Compound & Symmetry & Functional & Result \\
\hline
orthorhombic Rb2FeGeF6 & Immm, no. 71 & r2SCAN+U & 4p-projected electron count per Rb site in the occupied bands 6.0; DOS-weighted average of E − E_VBM over occupied Rb 4p states -10.52 eV; 3d-projected electron count per Fe site in the occupied bands 6.1; DOS-weighted average of E − E_VBM over occupied Fe 3d states -3.31 eV; 4s-projected electron count per Ge site in the occupied bands 1.8; DOS-weighted average of E − E_VBM over occupied Ge 4s states -5.54 eV \\
LaPt2Sn & P63/mmc & DFT (r2SCAN) & 5s-projected electron count per Sn site in the occupied bands 1.4; occupied Sn 5s band centre relative to E_F -8.17 eV; 5p-projected electron count per Sn site in the occupied bands 2.8; occupied Sn 5p band centre relative to E_F -3.56 eV \\
monoclinic rubidium bismuth plutonium selenide (Rb3BiPu2Se6) & C2/m, no. 12 & r2SCAN+rVV10 & 4p-projected electron count per Rb site in the occupied bands 6.0; DOS-weighted average of E − E_VBM over occupied Rb 4p states -11.34 eV; 6s-projected electron count per Bi site in the occupied bands 2.0; DOS-weighted average of E − E_VBM over occupied Bi 6s states -10.48 eV; 6p-projected electron count per Bi site in the occupied bands 2.2; 6d-projected electron count per Pu site in the occupied bands 2.0 \\
monoclinic cesium potassium tungsten fluoride (CsK2WF6) & P21/c, no. 14 & r2SCAN+U & 5p-projected electron count per Cs site in the occupied bands 5.9; DOS-weighted average of E − E_VBM over occupied Cs 5p states -8.48 eV; 3p-projected electron count per K site in the occupied bands 6.0; DOS-weighted average of E − E_VBM over occupied K 3p states -13.30 eV; 5d-projected electron count per W site in the occupied bands 3.8; DOS-weighted average of E − E_VBM over occupied W 5d states -2.45 eV \\
orthorhombic intermetallic SrLaRh2In4 & Amm2, no. 38 & DFT (r2SCAN) & 5s-projected electron count per In site in the occupied bands 1.1; occupied In 5s band centre relative to E_F -5.91 eV; 5p-projected electron count per In site in the occupied bands 2.1; occupied In 5p band centre relative to E_F -2.65 eV \\
tetragonal magnesium nickel oxide (MgNiO2) & I41/amd, no. 141 & r2SCAN+U & 3d-projected electron count per Ni site in the occupied bands 8.2; DOS-weighted average of E − E_VBM over occupied Ni 3d states -2.49 eV; 2p-projected electron count per O site in the occupied bands 5.4; DOS-weighted average of E − E_VBM over occupied O 2p states -2.73 eV \\
VNi14Ge & P4/mmm & DFT (r2SCAN) & 4p-projected electron count per Ge site in the occupied bands 3.2; occupied Ge 4p band centre relative to E_F -5.17 eV \\
monoclinic intermetallic Ba12Ir2Au5 & C2/m, no. 12 & DFT (r2SCAN) & 5p-projected electron count per Ba site in the occupied bands 6.0; occupied Ba 5p band centre relative to E_F -14.30 eV; 5d-projected electron count per Ir site in the occupied bands 8.9; occupied Ir 5d band centre relative to E_F -1.94 eV; 5d-projected electron count per Au site in the occupied bands 9.9; occupied Au 5d band centre relative to E_F -4.67 eV \\